DFT results

With r2SCAN+rVV10, we obtain for the etch step (*Si)2(*SiH)GeF + HF(g) + H2O(g) → (*Si)2GeF2 + *SiH2 + H2O(g) (HF breaking the Ge-Si dimer bond, with H2O as the proton's relay) on Si0.5Ge0.5(100)-(2×1), with one H on each dimer atom (at a site where one Ge atom starts bonded to F at 1.76, Si at 2.40, Si at 2.41, Si at 2.45 Å, 1.22 nm² cell) (remark: one random arrangement of the alloy) a Ge-F distance of the newly formed bond in the product of 1.74 Å and a Si-H distance of the newly formed bond in the product of 1.48 Å. With r2SCAN+rVV10, we obtain for the etch step (*Ge)(*GeH)2GeF + HF(g) + NH3(g) → (*Ge)(*GeH)GeF2 + *GeH2 + NH3(g) (HF breaking the Ge-Ge chain bond, with NH3 as the proton's relay) on (110)-oriented germanium in which every top surface atom carries one H atom (supercell cross-section 1.36 nm²) a product Ge-F bond length (new bond) of 1.76 Å and a product Ge-H bond length (new bond) of 1.55 Å. Calculations on the etch step (*Si)2(*SiF)GeF + F2(g) → (*Si)2GeF2 + *SiF2 (F2 breaking the Ge-Si dimer bond; Ge in place of the reacting Si atom) on dimer-reconstructed Si(100)-(2×1) surface with each dimer atom capped by one F (1.18 nm^2 surface supercell) with r2SCAN+rVV10 yield a Ge-F distance of the newly formed bond in the product of 1.72 Å and a Si-F distance of the newly formed bond in the product of 1.59 Å.